formula; symmetry; system; functional; remark; result
nearest-neighbor Cl_S–Cl_S pair on opposite sides of a free-standing 2H-MoS2 monolayer; -; -; r2SCAN+rVV10 + spin-orbit coupling; such values missed their lab check; "(-1/0) level relative to the valence band maximum 2.02 eV; (-1/0) level's depth below the conduction band minimum -0.29 eV; (0/-1) charge transition level relative to the vacuum level -4.11 eV"
Si2N2O; Cmc21; interstitial H, net spin 1 μB at charge 0 and 0 μB at charge -1; DFT (r2SCAN); "one charge is never the lowest (negative U); this method missed its lab check"; "(-1/0) level relative to the valence band maximum 2.61 eV; (-1/0) level's depth below the conduction band minimum 3.02 eV"